Simulation summary

Calculations on trigonal In2AlN3 (space group P-3m1) (under uniaxial strain of -1.2% in the [11-20] direction) with MACE-MPA-0 (machine-learned potential) yield an E(ε) − E(0) of 1.292 meV/atom and an applied uniaxial stress (σ > 0 for tension) of -3.039 GPa. Calculations on monoclinic ordered Ga0.5Al0.5N (space group Cm) (-1% (100) biaxial strain) with PBEsol yield an E(ε) − E(0) of 2.642 meV/atom and an average in-plane stress (σ_xx + σ_yy)/2 (tensile > 0) of -3.796 GPa.